DFT results

1. SnSi4C (P3m1, No. 156), (0001) in-plane biaxial strain of -1%: r2SCAN+rVV10 εzz (z normal to the (0001) plane) 0.398 %
2. CoNi4Al5 (P3m1, No. 156), (0001) in-plane biaxial strain of -3.6%: DFT-PBEsol εzz (z normal to the (0001) plane) 2.305 %
3. Sb3AsS3 (R-3m, No. 166), (0001) in-plane biaxial strain of -1.5%: r2SCAN+D3(BJ) εzz (z normal to the (0001) plane) 2.228 %
4. Sr2PtAl (R3m, No. 160), (0001) in-plane biaxial strain of +2.4%: DFT (r2SCAN) εzz (z normal to the (0001) plane) -2.157 %
5. Li2CdSTe (P3m1), +4.5% biaxial strain in the (0001) plane: hybrid DFT (HSE06) εzz (z normal to the (0001) plane) -3.254 %
6. Ca3Au2Zn2Sb4 (P-3m1, No. 164), (0001) in-plane biaxial strain of -1.2%: DFT (r2SCAN) εzz (z normal to the (0001) plane) 0.913 %
7. CdZn6Se7 (R3m, No. 160), (0001) in-plane biaxial strain of +1.5%: hybrid DFT (HSE06) εzz (z normal to the (0001) plane) -0.944 %
8. PtSSe (P3m1), +3% biaxial strain in the (0001) plane: r2SCAN+rVV10 εzz (z normal to the (0001) plane) -6.495 %
9. Bi2O3 (P31c, No. 159), (0001) in-plane biaxial strain of -1.2%: DFT-PBEsol εzz (z normal to the (0001) plane) 0.295 %
10. ZrSnS2Se2 (P3m1, No. 156), (0001) in-plane biaxial strain of +1.2%: r2SCAN+D3(BJ) εzz (z normal to the (0001) plane) -0.733 %
11. InGa5P2Sb4 (P3m1, No. 156), (0001) in-plane biaxial strain of +0.75%: DFT (r2SCAN) εzz (z normal to the (0001) plane) -0.293 %
12. In2B2Al3As7 (R3m, No. 160), (0001) in-plane biaxial strain of -3%: DFT (r2SCAN) εzz (z normal to the (0001) plane) 1.440 %